Simulation summary

At the r²SCAN level, Si8C7 (C222) shows a density of 3.09 g/cm³ and a cohesive energy of 6.26 eV/atom. At the r²SCANh level, Ga1 N4 P1 Zn2 (No. 82) shows an electronic permittivity of 4.89, a lowest optical vibration at Γ of 178 cm⁻¹ and a highest vibration at Γ, with the longitudinal shift of 991 cm⁻¹. At the evGW0 level, ordered CaSn0.5Ge0.5Te2 (No. 8) shows a calculated band gap of 0.97 eV. At the r²SCAN level, CaN2 (calcium pernitride) (No. 139) shows a net magnetic moment of 0.00 μB per atom. At the r²SCAN+rVV10 level, the (110) surface of ordered Cs2TeSe1.5S0.5 (No. 6) shows a surface energy of 0.29 J/m². Experiment gives SiO2 (C2/c) a density of 2.55 g/cm³ (moganite). According to GGA-PBEsol, coesite (SiO2) (C2/c) has a density of 2.87 g/cm³ and an energy above competing phases of 21 meV/atom. At the r²SCAN+rVV10 level, the (320) surface of ordered Cd0.5Zn0.5S (No. 33) shows a surface energy of 0.58 J/m². According to r²SCAN, ordered Hf0.5Zr0.5 (No. 187) has a root-mean-square Fermi velocity of 4.57 10⁵ m/s, a plasma frequency along a of 4.00 eV, a plasma frequency along b of 4.00 eV and a plasma frequency along c of 3.80 eV. According to HSE, RbBiMo2O8 (rubidium bismuth double molybdate) (No. 14) has a calculated band gap of 4.07 eV. At the r²SCAN level, In1 O6 Sb1 Sn1 (No. 102) shows a calculated band gap of 1.58 eV. According to r²SCAN, from the optical spectrum, BaSrV2O6 (P63/mmc) has a plasma energy of the free electrons of 1.61 eV. According to r²SCAN, Dy6 Li1 O12 V1 (No. 8) has a density of 7.64 g/cm³. At the r²SCAN level, Al1 B4 Co1 (No. 65) shows a formation energy of 0.03 eV per atom. According to AMSET without the carriers' screening of phonons (r²SCAN's bands fitted to HSE06's, with spin-orbit coupling), In3 Li3 Ni4 Pb1 Ti1 Zr3 (No. 8) (temperature: 300, bands: hse06, carriers: electrons, doping: 19) has a Seebeck coefficient with 10¹⁹ electrons per cm³ at 300 K by AMSET of -395 μV/K, a peak power factor with electrons at 300 K by AMSET of 49.1 μW/(cm K²), a peak power factor with electrons at 300 K by AMSET along the best axis of 58.7 μW/(cm K²), a ratio of the best axis's peak power factor with electrons at 300 K by AMSET to the worst axis's at that doping of 1.5 and a peak figure of merit with electrons at 300 K for an assumed lattice of 0.90. At the r²SCAN level, Cu2 Ge1 Sb1 (No. 187) shows a density of 7.69 g/cm³, an energy above competing phases of 92 meV/atom, a cohesive energy of 3.46 eV/atom and a states at Fermi level of 0.35 per eV per atom. According to r²SCAN, Mg2AlTaN4 (Pc) has a shear modulus of 74 GPa and a Young's modulus of 190 GPa.